Computed values

compound; space group; system; theory; remark; result
SbB3O6; C2; holes; HSE06+SOC; -; "highest power factor over relaxation time (300 K) 9.1 ×10¹⁰ W/(m K² s); highest power factor over relaxation time (600 K) 19 ×10¹⁰ W/(m K² s); highest power factor over relaxation time (900 K) 27 ×10¹⁰ W/(m K² s)"
trigonal Mg2Al2S5; P-3m1, #164; -; HSE06; -; "electronic permittivity 4.55; refractive index 2.13; birefringence 0.049; reflectance below the gap 0.131; electronic polarisability 23.1 Å³ per formula unit"
BiScSe3; R3m; at 300 K; r²SCAN+rVV10; -; "lattice thermal conductivity (a) 4.2 W/(m K); lattice thermal conductivity (b) 4.2 W/(m K); lattice thermal conductivity (c) 1.4 W/(m K)"
LaWN3; R3c; electrons; r²SCAN+SOC; The undoped crystal's own electrons and holes change the coefficient by 10 μV/K or more up to 10¹⁸ per cm³ at 900 K, and the second set's often at heavier doping and lower temperature too. Those values hang on the gap, and on giving electrons and holes the same relaxation time. r2SCAN usually makes a gap too narrow. HSE06 gives these bands a gap of 1.91 eV; "Seebeck coefficient at 300 K (doping 1e+18 per cm³) -638 μV/K; Seebeck coefficient at 300 K (doping 1e+19 per cm³) -440 μV/K; Seebeck coefficient at 300 K (doping 1e+20 per cm³) -244 μV/K; Seebeck coefficient at 300 K (doping 1e+21 per cm³) -78 μV/K"
hexagonal Sr2(NO3)(OH)3; P-62m, #189; -; r2SCAN; -; "rms displacement at 298 K (Sr, c) 0.089 Å; rms displacement at 298 K (Sr, perpendicular to c) 0.112 Å; rms displacement at 298 K (N, c) 0.117 Å; rms displacement at 298 K (N, perpendicular to c) 0.110 Å; rms displacement at 298 K (H, c) 0.206 Å; rms displacement at 298 K (H, perpendicular to c) 0.189 Å"
CaMg2F6; C2/m; holes; HSE06+SOC; The holes are so heavy that they may hop rather than move in bands, which the calculation assumes; "Seebeck coefficient at 300 K (doping 1e+18 per cm³) 845 μV/K; Seebeck coefficient at 300 K (doping 1e+19 per cm³) 647 μV/K; Seebeck coefficient at 300 K (doping 1e+20 per cm³) 448 μV/K; Seebeck coefficient at 300 K (doping 1e+21 per cm³) 250 μV/K"
trigonal Tl3V5O14; P31m, #157; -; r2SCAN; -; formation energy -2.2 eV/atom
hexagonal La3ZrSb5; P63/mcm, #193; -; r²SCAN+rVV10; -; "rms displacement along one axis at 0 K (La) 0.037 Å; rms displacement along one axis at 0 K (Zr) 0.037 Å; rms displacement along one axis at 0 K (Sb) 0.038 Å"
orthorhombic CsTbSiS4; P212121, #19; -; r²SCAN+rVV10; -; "highest phonon frequency 588 cm-1; highest longitudinal phonon frequency at gamma 588 cm-1; mean phonon frequency 220 cm-1; Debye temperature of the mean phonon frequency 423 K; widest phonon gap 95 cm-1; zero point energy 41.0 meV/atom"
triclinic CuC3N3H4Br; P-1, #2; -; r²SCAN+rVV10; without LO-TO splitting; highest zone-center phonon 3259 cm-1
orthorhombic CdInBr3; Pnma, #62; -; r²SCAN+rVV10; -; "mean phonon frequency (Cd) 93 cm-1; mean phonon frequency (In) 46 cm-1; mean phonon frequency (Br) 95 cm-1"
AlPO4; P21; holes; HSE06+SOC; -; "Seebeck coefficient at 600 K (doping 1e+18 per cm³) 780 μV/K; Seebeck coefficient at 600 K (doping 1e+19 per cm³) 582 μV/K; Seebeck coefficient at 600 K (doping 1e+20 per cm³) 384 μV/K; Seebeck coefficient at 600 K (doping 1e+21 per cm³) 191 μV/K"
D022 HfGa3; I4/mmm, #139; -; r2SCAN; without LO-TO splitting; highest zone-center phonon 225 cm-1
tetragonal Mg3ZnO4; P4/mmm, #123; -; r2SCAN; -; "mean linear thermal expansion at 300 K 11.2 ppm/K; mean linear thermal expansion from 300 to 1000 K 13.3 ppm/K; fully quasi harmonic thermal expansion at 300 K 11.8 ppm/K; mean Gruneisen parameter at 300 K 1.67; thermal pressure at 300 K 5.6 MPa/K; zero point swelling 1.07 % of volume"
tetragonal CdZnSi2As4; I-4, #82; -; r2SCAN; -; "elastic constant (C11) 112 GPa; elastic constant (C12) 50.6 GPa; elastic constant (C13) 55.7 GPa; elastic constant (C33) 104 GPa; elastic constant (C44) 54.2 GPa; elastic constant (C66) 50.8 GPa"
monoclinic LaY3Sc4O12; Pm, #6; -; r2SCAN; signs depend on the cell's orientation; "Pockels coefficient (r11) -0.28 pm/V; Pockels coefficient (r51) -0.18 pm/V; Pockels coefficient (r53) 0.13 pm/V; Pockels coefficient (r31) 0.09 pm/V"
NaCaBe2(BO3)2F; Cc; -; r2SCAN; -; "electron Frohlich coupling 3.10; electron polaron binding 213 meV; electron polaron mass 1.1 m_e; hole Frohlich coupling 9.22; mean longitudinal polar phonon 65 meV"
trigonal Cu2AlCrO4; P-3m1, #164; -; r²SCAN+U; -; "mean on site force constant (Cu) 170 N/m; mean on site force constant (Al) 298 N/m; mean on site force constant (Cr) 400 N/m; mean on site force constant (O) 278 N/m"
Mo3Al8; C2/m; -; HSE06+SOC; -; "undoped carriers of each sign (300 K) 4e+17 per cm³; undoped carriers of each sign (600 K) 9e+18 per cm³; undoped carriers of each sign (900 K) 3.6e+19 per cm³"
NaZn13-type BaCu13; -; -; r2SCAN; -; "rms displacement along one axis at 0 K (Ba) 0.037 Å; rms displacement along one axis at 0 K (Cu) 0.044 Å"
trigonal Ca10(O2)(PO4)6; P-3, #147; -; r2SCAN; -; "rms displacement at 298 K (Ca, c) 0.078 Å; rms displacement at 298 K (Ca, perpendicular to c) 0.091 Å; rms displacement at 298 K (P, c) 0.070 Å; rms displacement at 298 K (P, perpendicular to c) 0.071 Å; rms displacement at 298 K (O, c) 0.101 Å; rms displacement at 298 K (O, perpendicular to c) 0.104 Å"
Mg2PdIn; P4/mmm; -; r2SCAN; -; highest phonon energy 35 meV
KPdPS4; P42/mnm; -; r²SCAN+rVV10; -; "vibrational free energy (50 K) 43 meV/atom; vibrational free energy (100 K) 39 meV/atom; vibrational free energy (200 K) 21 meV/atom; vibrational free energy (298 K) -7 meV/atom; vibrational free energy (600 K) -132 meV/atom; vibrational free energy (1000 K) -355 meV/atom"
monoclinic LiGaAs2O7; C2, #5; p-type conduction; r²SCAN+SOC; -; "highest power factor over relaxation time (300 K) 13 ×10¹⁰ W/(m K² s); highest power factor over relaxation time (600 K) 19 ×10¹⁰ W/(m K² s); highest power factor over relaxation time (900 K) 19 ×10¹⁰ W/(m K² s)"